{"compound": "Mg2CdZn2S5 (magnesium cadmium zinc sulfide)", "space_group": "I-4m2", "system": "(100) surface, thickness t = 3.9 Å", "method": "r2SCAN+D3(BJ)-ATM", "surface energy per unit area [J/m2]": 0.58}
{"compound": "TiTa5W6", "space_group": "Immm", "system": "(001) surface, 13.6 Å film", "method": "HSE06", "remark": "doubtful: it includes the strain energy of another functional's geometry", "surface energy per unit area [J/m2]": 3.12}
{"compound": "V2MoAu", "space_group": "P4/mmm", "system": "(110) surface, 8.8 Å film", "method": "PET-OMat-S (machine-learned potential)", "surface energy per unit area [J/m2]": 1.92}
{"compound": "Ag3Zn3Al intermetallic", "space_group": "P6_3/m", "system": "(0001) surface, thickness t = 6.7 Å", "method": "r²SCAN", "surface energy per unit area [J/m2]": 0.92}
{"compound": "CoCuIn3 intermetallic", "space_group": "P3m1", "system": "(11-20) surface, thickness t = 8.8 Å", "method": "SevenNet-0 (machine-learned potential)", "surface energy per unit area [J/m2]": 0.66}
{"compound": "SrCaAg intermetallic", "space_group": "I4mm", "system": "(100) surface, thickness t = 9.5 Å", "method": "r2SCAN+rVV10", "remark": "doubtful: it includes the strain energy of another functional's geometry", "surface energy per unit area [J/m2]": 0.73}
{"compound": "TaPt2Si3 (tantalum platinum silicide)", "space_group": "Pmc2_1", "system": "(010) surface, thickness t = 9.3 Å", "method": "MACE-MPA-0 (machine-learned potential)", "surface energy per unit area [J/m2]": 2.27}
{"compound": "YScInAl", "space_group": "F-43m", "system": "(110) surface, 12.5 Å film", "method": "PBEsol", "surface energy per unit area [J/m2]": 1.16}
{"compound": "IrCoNi2Al4 intermetallic", "space_group": "I4mm", "system": "(100) surface, thickness t = 6.0 Å", "method": "r²SCAN", "surface energy per unit area [J/m2]": 2.02}
{"compound": "NaLi2LaP2", "space_group": "P-3m1", "system": "(11-20) surface, 10.7 Å film", "method": "HSE06", "surface energy per unit area [J/m2]": 0.93}
{"compound": "HgBiAs (mercury bismuth arsenide)", "space_group": "P3m1", "system": "(11-20) surface, thickness t = 8.2 Å", "method": "r2SCAN+SOC", "remark": "doubtful: it includes the strain energy of another functional's geometry", "surface energy per unit area [J/m2]": 0.22}
{"compound": "MoRh3Al2 intermetallic", "space_group": "P4/mmm", "system": "(110) surface, thickness t = 8.1 Å", "method": "PBEsol", "surface energy per unit area [J/m2]": 2.46}